adsorbate-free Ge(100) with p(2×2) dimer buckling, reaction GeH4 → GeH3* + H*, lateral cell area: 1.28 nm² by r²SCAN+rVV10 → length of the new Ge-Ge bond in the product 2.42 Å, r(H–Ge) for the bond formed, product structure 1.55 Å
vacant O site in a stack of non-crystalline Ta2O5 between TiN(001) contacts with 5.2×10¹⁴ more O atoms per cm², mixed Ta/Ti site (1 Ta, 1 Ti), 1.9 Å from the electrode's outermost plane at interface 2, 8.6×10¹³ cm⁻² by DFT (r2SCAN) (remark: one site in one model; only metastable here; only its sign was checked against measurements) → electron barrier shift (positive for an increase in effective work function) -0.23 eV
surface site with coordination number 5 on α-AlF3(01-12), reaction Al(NH2)2* + F* → Al vacancy + AlF(NH2)2(g) at a top Al atom (originally bonded to 5 F), lateral cell area of 1.92 nm² by r²SCAN+rVV10 (remark: not checked against measurements) → etch product desorption energy 6.10 eV
first transition state in the aqueous cleavage of the Si-N bond of Si(OSiH3)2(OH)-NHSiH3 (a cluster model of silicon oxynitride) by water (helped by H3PO4), 3 further explicit waters, etchant at 1 mol/L, associative path; at this point: Si-O forms by B3LYP-D4/C-PCM → distance between the central Si and the leaving N 1.876 Å, abs(ν_imag) 134 1/cm, internuclear distance of the nascent Si–O bond 2.334 Å, forming bond–leaving group bond angle 177 °
initially bare amorphous InGaZnO4 surface at an adsorbed HF coverage of 6.0 nm⁻², lateral cell area of 1.16 nm² by r²SCAN+rVV10 (remark: a rebuilt layer, which a real surface needn't reach; one patch of a glass that a learned potential made) → average Bader charge on added H atoms coordinated to 1 O 0.61 e, average H-O distance for added H with 1 bonded O neighbors 0.972 Å
atomic H adsorbed on Si-terminated CoSi2(111) precovered with 4.0 (Cp) per nm², 1.49 nm² cell by rev-vdW-DF2 (remark: this method missed its lab check on clean surfaces; the clean surface's cell may differ in width) → change in adsorbate binding energy from the clean surface (positive = weakened, negative = strengthened) -0.10 eV
an isolated pair of neutral Kr and Au atoms, lowest electronic state found, spin-unrestricted by scalar-relativistic r²SCAN → expectation value of the total spin-squared operator S² at r = 1.4 Å 0.75, expectation value of the total spin-squared operator S² at r = 1.5 Å 0.76, expectation value of the total spin-squared operator S² at r = 1.6 Å 0.76, expectation value of the total spin-squared operator S² at r = 1.8 Å 0.76, expectation value of the total spin-squared operator S² at r = 2 Å 0.76, expectation value of the total spin-squared operator S² at r = 2.2 Å 0.76
bare TiN(100), reaction RuO4 → RuO2* + O* + O* (in which further bonds part too), 1.16 nm² cell, gas at 10 Pa by transition-state theory on rev-vdW-DF2//r²SCAN+rVV10 (remark: this method missed its lab check on sticking probabilities; a higher saddle may lie on the way; a structure isn't fully relaxed; other bonds change too) → log10 of the backward rate constant (s⁻¹) at 250 °C 4.5
O vacancy near the amorphous Al2O3/amorphous InGa3Zn2O8 interface, 6.7 Å into the amorphous InGa3Zn2O8 from interface 2, total charge +1, reaction: H in the O vacancy → the vacancy + H on a nearby anion by hybrid DFT (HSE06) (remark: one path at one site in one model; more than one step, with one saddle converged; not checked against measurements) → ΔE‡ (forward) 1.35 eV
alpha-quartz SiO2 (space group P3221), C on Si's site next to P on Si's site, charge 0, spin 1/2, about C1 symmetry, nucleus: Si with 4 O at 1.61 to 1.63 Å, 2.7 Å from the atom with the most spin by hybrid DFT (HSE06) (remark: this charge is never the stable one; the isotropic part lacks core polarization) → ²⁹Si principal hyperfine coupling constant (smallest in magnitude) -2.83 MHz, middle principal silicon-29 HFC value by magnitude -3.22 MHz, largest-magnitude principal component of A(²⁹Si) -7.30 MHz
amorphous InGaZnO_x (In/Ga/Zn molar ratio 3/2/1), O atom (bonded to 3 In and 1 Ga; 3.17 Å from the defect) at interstitial H (charge +1; as a hydroxyl; nearest metals Ga at 2.4 Å, Ga at 2.7 Å, In at 2.8 Å, Ga at 3.1 Å and Ga at 3.4 Å) by LAK on r²SCAN geometries (remark: such values missed their lab check; a learned potential made the glass) → ¹⁷O quadrupole coupling constant (C_Q) 2.35 MHz
Ta4N5 (space group I4/m), Cu on Ta's site by DFT (r2SCAN) → partial charge on copper from Bader analysis 0.73 e, local magnetic moment on Cu 0.0 μB, relaxation volume ΔV_rel 1.0 Å3, closest Cu-N contact 1.92 Å